Computed values

Compound & Symmetry & Case & Method & Remark & Result & experiment \\
\hline
GeBi2Te4 & R3m & sheet, 1 layer & rVV10 & doubtful & electron affinity 4.47 eV & - \\
In3PAsSb & #8 & (0 1 0) facet, 8.7 Å thick layer & GGA-PBEsol & - & ⟨dNN⟩ 2.595 Å; film thickness measured between the outermost atomic centers 7.458 Å; separation of the closest pair of atoms 2.517 Å & - \\
MgBe3O4 & #156 & - & GGA-PBE & - & electron effective mass m* 0.66 m₀ & - \\
Ta3NbV2N6 & #150 & - & PET-OMAD-S (machine-learned potential) & - & C44 189.1 GPa; highest Γ-point phonon frequency of the simulation cell 770.0 1/cm; TaNbN2–TaVN2 mixing energy (P321 endmembers as reference) 22.11 meV per atom & - \\
4H-tin disulfide & #186 & sheet, 1 monolayer & LDA & - & electron affinity 5.54 eV & SnS2 (P-3m1): electron affinity 4.16 eV (single crystal, 300 K, slight surface contamination, possible band bending, XPS and IPES) \\
BaAg2TiS4 & #23 & (0 1 0) facet, 7.0 Å thick layer & rev-vdW-DF2 & doubtful: it includes the strain energy of another functional's geometry & surface energy σ 0.38 J/m² & - \\
PdNi & R-3m & (11-20) surface, 4.0 Å film & GGA-PBEsol & - & total magnetic moment per atom 0.58 μ_B/atom & - \\
InGaN2 & R-3m & - & GGA-PBE & - & unit cell dimension a 3.177 Å; cell length c 15.64 Å; density 7.744 g/cm^3; ⟨dNN⟩ 2.217 Å; separation of the closest pair of atoms 2.182 Å & - \\
W2CuAl5 & #65 & Li on the Cu site (LiCu), +1.6% (110) epitaxial strain, dopant fraction 1/4 & GGA-PBE & - & mean density of states in a window of roughly ±0.4 eV centred on EF 0.191 states/eV per atom & - \\
CaAlAs & #156 & - & r²SCAN & - & mean density of states in a window of roughly ±0.2 eV centred on EF 0.064 states/eV per atom & - \\
WMoGeSi3 & #99 & neutral Si-on-W antisite defect (SiW), 24-atom supercell, elemental reference states & PW91 & doubtful: it includes the strain energy of another functional's geometry & E_form 4.76 eV & - \\
Hf3Si3N8 & #166 & O on the N site (ON) (next to 1 Hf and 3 Si), 1 in every 16 substituted & GGA-PBE & - & unit cell dimension a 5.909 Å; cell length c 15.29 Å; mean dopant-site bond length (CN = 4) 2.111 Å; atomic volume change ΔΩ/Ω0 0.252 % & - \\
NaPd3O4 & #223 & neutral Na-on-Pd antisite defect (NaPd), calculated in a cell of 32 atoms & r²SCAN & - & mean outward displacement of first-shell atoms from the defect site 0.112 Å; maximum host-atom displacement Δr_max 0.112 Å & - \\
CdZn2Te3 & #156 & (11-20) facet, 8.9 Å thick layer & HSE06@PBE & - & calculated Eg (direct) 2.291 eV & - \\
Hf3ZrSi4Se2S2 & Cm & neutral Hf vacancy (next to 4 S, 1 Se and 4 Si), 48-atom cell & r²SCAN & - & calculated gap between the highest occupied and lowest unoccupied levels 0.000 eV & - \\
Sb2Se2Te & R3m & sheet, 2 layers & LDA & doubtful & E_vac − E_VBM 4.66 eV & - \\